Calculated properties

Calculations on BaWFeP2 (space group I-4m2, #119) with PBEsol yield a ΔH_f of -0.7 eV atom⁻¹. With r2SCAN, we obtain for the (110) surface of MgY2Sc (space group P4mm) (14.9 Å film) a mean density of states in a window of roughly ±0.2 eV centred on E_F of 1.528 states/eV per atom. Calculations on a neutral vacant zinc site (site 3 of 4) in Ta3MoZn8 (space group P3m1, #156) (36-atom supercell) with r2SCAN yield an average outward displacement of the defect's nearest neighbors of -0.046 Å and a maximum host-atom displacement Δr_max of 0.233 Å. Calculations on AgCu9 (space group Pmmm, #47) with MACE-MPA-0 (machine-learned potential) yield a softest optical mode frequency at q = 0 (negative if unstable) of 45.43 cm⁻¹. Calculations on a (10-10)-oriented Os2B3 surface (space group P63/mmc, #194) (film 7.6 angstroms in thickness) with r2SCAN yield a WF of 5.2 eV. Calculations on ZrPd2Cu (space group I4/mmm) with r2SCAN yield a V/N of 15 Å³/atom. With HSE06, we obtain for a slab model of the (100) surface of CaPd4In2 (about 8 Å thick, orientation given in the ordered crystal's axes, with thallium in place of the outermost indium) a WF of 4.0 eV. With HSE06, we obtain for Fe2Al (space group I4/mmm) a calculated bandgap energy of 0.0 eV. Calculations on an atomically thin sheet of Bi2Sb2SeSTe4 with HSEsol yield a calculated bandgap energy of 1.1 eV. With rVV10, we obtain for an atomically thin sheet of WMoS4 (space group Cmm2, #35) (thickness of 2 layers) a cleaving energy of 0.5 J/m2. Calculations on a (001)-oriented Rb2CdO2 surface (space group Pbcn, #60) (film 9.4 angstroms in thickness) with HSE06 yield a calculated bandgap energy of 2.4 eV. Calculations on a neutral Hf-on-Sb antisite in HfRuSb (space group F-43m) (24-atom cell, from the pure elements) with HSE06 (remark: doubtful: it includes the strain energy of another functional's geometry) yield a defect formation energy of 0.2 eV. Calculations on a (010)-oriented Sc2ZrCoCu2Al3 surface (space group Amm2, #38) (film 22.6 angstroms in thickness) with HISS yield a mean density of states in a window of roughly ±0.2 eV centred on E_F of 0.553 states/eV per atom. With HSE06, we obtain for a (100)-oriented Ti4NiGe3 surface (space group I4/mcm, #140) (film 9.7 angstroms in thickness) (remark: doubtful) a WF of 3.8 eV. Calculations on BaH4O2I2 (space group C2/c, #15) with BEEF-vdW yield a calculated largest energy gap near the Fermi level of 3.940 eV and a calculated highest occupied to lowest unoccupied eigenvalue gap of 3.940 eV. With vdW-DF2, we obtain for a substitutional tin impurity at the bismuth site (site 2 of 2) in GeBi4Se7 (space group P-3m1, #164) (substitution level 1/12) (remark: doubtful: the moment doesn't fit the electron count, so bands are partly filled on this k-mesh) a net spin magnetic moment per cell of 0.821 Bohr magnetons and a largest atomic spin magnetic moment of 0.140 Bohr magnetons. With HSE06, we obtain for a (001)-oriented ScSbTe surface (space group Pnma, #62) (film 14.5 angstroms in thickness) (remark: doubtful: it includes the strain energy of another functional's geometry) a specific surface energy of 0.5 J/m2. Calculations on Bi substituting for Cr in L12 CrPt3 (space group Pm-3m) (1 in 8) with PBEsol yield a mean density of states in a window of roughly ±0.4 eV centred on E_F of 1.083 states/eV per atom, a spin polarization around the Fermi energy of 57.44 % and a largest atomic spin magnetic moment of 2.876 Bohr magnetons. With r2SCAN, we obtain for a (110)-oriented W3Cr2 surface (space group P4/mmm, #123) (film 6.4 angstroms in thickness) a nearest-neighbor distance averaged over all atoms of 2.558 Å, a film thickness measured between the outermost atomic centers of 4.390 Å and a minimum distance between any two atoms of 2.507 Å. Calculations on a substitutional iron impurity at the ruthenium site in Ti3MoRu2 (space group P4/mmm, #123) (substitution level 1/8) with r2SCAN yield a unit-cell edge length a of 3.069 Å, a c-axis length of 9.374 Å, an average bond length at the dopant site (8 nearest neighbors) of 2.637 Å and a volume change per atom of -0.817 %. With PBEsol, we obtain for Cs2Rb2AsI (space group Cm) an excess enthalpy over a mechanical mixture of R-3m Cs4AsI and R-3m Rb4AsI of 4.545 meV per atom. Calculations on a substitutional indium impurity at the palladium site in Ti6PdAu (space group Pm-3, #200) (substitution level 1/4) with r2SCAN yield a mean density of states in a window of roughly ±0.4 eV centred on E_F of 1.064 states/eV per atom. With HSE06, we obtain for a substitutional tantalum impurity at the germanium site in lithium niobate-type zinc metagermanate (substitution level 1/8) a substitution energy E_sub of -2.4 eV. Calculations on SbIn3S6 (space group P21/m, #11) with r2SCAN yield a directional harmonic mean hole mass ⟨1/m_h*⟩⁻¹ of 2.787 mₑ. With PET-OMat-S (machine-learned potential), we obtain for ZrPd3 (space group I4/mmm) (remark: without LO-TO splitting) a highest-frequency Γ mode without LO–TO splitting of 172 cm⁻¹. Calculations on Ta2CoAl3 (space group R-3m) with r2SCAN+SOC yield a mean density of states in a window of roughly ±0.4 eV centred on E_F of 0.702 states/eV per atom. Calculations on PtSi2 (space group Pnnm, #58) with r2SCAN+SOC yield a mean density of states in a window of roughly ±0.2 eV centred on E_F of 0.308 states/eV per atom. Calculations on neutral interstitial yttrium in Y6SbTe3S2 (space group C2/m, #12) (36-atom supercell, referenced to the pure elements) with LDA (remark: doubtful: it includes the strain energy of another functional's geometry) yield a defect formation energy of 2.8 eV. With SevenNet-0 (machine-learned potential), we obtain for Fe3CoNi (space group P4mm, #99) a ΔH_f of 0.0 eV atom⁻¹. With HSE06, we obtain for a substitutional tantalum impurity at the niobium site (next to 4 Nb and 12 V) in Nb3V8Mo (space group P3m1, #156) (substitution level 1/9) a substitution energy E_sub of -0.3 eV. With r2SCAN, we obtain for a neutral vacant tellurium site (next to 1 Cd and 3 Zn) in Cd4Zn4S5Te3 (space group P3m1, #156) (48-atom supercell, referenced to the pure elements) a defect formation energy of 3.1 eV. With r2SCAN, we obtain for Al2SbP (space group P-4m2) a V/N of 25 Å³/atom.